m-HfO2 (-111) slab in vacuum (P21/c, 6 cation layers), bare, doped with 2 Al for Hf and 1 O vacancy per 44 Å² cell, dopants in the outermost cation layer by r2SCAN on r2SCAN+rVV10 geometries (remark: the same calculation in r2SCAN+rVV10 missed its lab check) -> segregation energy from the film's middle (negative if favorable) -0.695 eV per Al